DFT results

| compound | symmetry | system | theory | remark | result | experiment |
|---|---|---|---|---|---|---|
| orthorhombic Al2 As3 Ga1 | Imm2 | - | DFT-PBEsol | without LO-TO splitting | highest zone-center phonon frequency 356 cm-1 | - |
| rutile MgF2 | P42/mnm | +3% biaxial strain in the (001) plane | GW (G0W0@PBE) | - | theoretical smallest direct gap 10.90 eV | unstrained MgF2 (P42/mnm): optical gap = 11.8 eV (single crystal) |
| orthorhombic Eu1 Si1 Zn1 | Immm | - | DFT-PBEsol | - | density 6.616 g/cm³; mean distance to the nearest neighbour 2.645 Å; lattice constant a 4.178 Å; lattice constant b 7.286 Å; lattice constant c 8.093 Å; mean distance from the Si site to its 3 nearest neighbours 2.400 Å | - |
| rhombohedral Li2 Nb1 P1 S6 | R3 | under uniaxial strain of +2% in the [1-100] direction | optB88-vdW | - | theoretical smallest direct gap 0.925 eV | - |
| trigonal Cd4 Hg2 S1 Se5 | P3m1 | +1.6% (11-20) biaxial strain, out-of-plane dimension fixed | DFT-PBE | - | energy relative to the unstrained cell 4.155 meV/atom; mean in-plane stress, positive in tension 1.502 GPa | - |
| tetragonal La1 O6 Rb1 Sn2 | I-42m | - | DFT-PBEsol | - | volume 13.5 Å³/atom | - |
| orthorhombic F4 Mg1 Zn1 | Cmmm | -2.25% equibiaxial strain in (001) | DFT (LDA) | - | energy relative to the unstrained cell 6.970 meV/atom | - |
| MnNbAs2 | P-3m1 | +2% biaxial strain in the (0001) plane | DFT (r2SCAN) | - | net magnetic moment 0.86 μB/atom | - |